With rMS-RPBEl, we obtain for Ru incorporated on the Fe sublattice (site 2 of 2) in Mn3Fe4 in R3 (1 out of 20) an electronic DOS in a window of about ±0.4 eV centered on the Fermi energy of 1.166 states/eV per atom, a spin polarization near the Fermi level of -29.24 %, a cell spin magnetic moment of 103 Bohr magnetons and a max. atomic spin moment ms of 3.505 Bohr magnetons.

With PBEsol, we obtain for Bi incorporated on the Ge sublattice in Hf3Ti2Ge3 in P63/mcm (1 out of 12) an electronic DOS in a window of about ±0.4 eV centered on the Fermi energy of 0.594 states/eV per atom.

Calculations on Ge incorporated on the Ti sublattice in TiCu2Al in Fm-3m (1 out of 8) with PBEsol yield an electronic DOS in a window of about ±0.4 eV centered on the Fermi energy of 0.382 states/eV per atom.

Calculations on Ga incorporated on the Sn sublattice in SrCaNi4Sn2 in P-6m2 (1 out of 8) with BEEF-vdW yield an electronic DOS in a window of about ±0.4 eV centered on the Fermi energy of 0.660 states/eV per atom.

Calculations on Mn incorporated on the vanadium sublattice in VW2 in I4/mmm (1 out of 9) with r2SCAN+rVV10 yield an electronic DOS in a window of about ±0.4 eV centered on the Fermi energy of 0.423 states/eV per atom.

Calculations on the neutral Ru vacancy (next to 8 Al) in TiRu6Al5 in I4/mmm (24-atom simulation cell) with r2SCAN yield an electronic DOS in a window of about ±0.4 eV centered on the Fermi energy of 0.655 states/eV per atom.

Calculations on Mg incorporated on the In sublattice (site 2 of 2) in PdIn in P6/mmm (1 out of 18) with HSE06 yield an electronic DOS in a window of about ±0.4 eV centered on the Fermi energy of 0.340 states/eV per atom.

With LDA, we obtain for a neutral B interstitial defect in Sr3Ta4O12 in Im-3 (38-atom simulation cell) an electronic DOS in a window of about ±0.4 eV centered on the Fermi energy of 0.152 states/eV per atom.

With HSE06, we obtain for Bi substituting for Pt in Pt3In2 in P63/mmc (1 in 24) an electronic DOS in a window of about ±0.4 eV centered on the Fermi energy of 0.217 states/eV per atom.

With r2SCAN+D3(BJ), we obtain for the neutral Al vacancy in Cu7Al in Fm-3m (32-atom simulation cell) an electronic DOS in a window of about ±0.4 eV centered on the Fermi energy of 0.287 states/eV per atom.

With r2SCAN+rVV10, we obtain for Cu incorporated on the Co sublattice in CoSn2 in I4/mcm (1 out of 8) an electronic DOS in a window of about ±0.4 eV centered on the Fermi energy of 0.468 states/eV per atom.

Calculations on Hf3Zr3Ti2N8 in Cm with PBEsol yield an electronic DOS in a window of about ±0.4 eV centered on the Fermi energy of 0.359 states/eV per atom.

With r2SCAN+SOC, we obtain for TaNb2WS8 in Pmm2 an electronic DOS in a window of about ±0.4 eV centered on the Fermi energy of 0.496 states/eV per atom.

With HLE17, we obtain for the neutral Te vacancy (site 2 of 4) in TiMo3Te8 in Cm (24-atom simulation cell) an electronic DOS in a window of about ±0.4 eV centered on the Fermi energy of 0.575 states/eV per atom.

With r2SCAN+SOC, we obtain for the neutral Zn vacancy (site 1 of 3) in La2AgZn4Ge3 in P-4m2 (30-atom simulation cell) an electronic DOS in a window of about ±0.4 eV centered on the Fermi energy of 0.308 states/eV per atom.

With r2SCAN, we obtain for a neutral C-on-N antisite defect (next to 6 Ti) in Ti2Cr2CN3 in R-3m (32-atom simulation cell) an electronic DOS in a window of about ±0.4 eV centered on the Fermi energy of 0.470 states/eV per atom, a spin polarization near the Fermi level of 40.49 %, a cell spin magnetic moment of 19.18 Bohr magnetons and a max. atomic spin moment ms of 2.358 Bohr magnetons.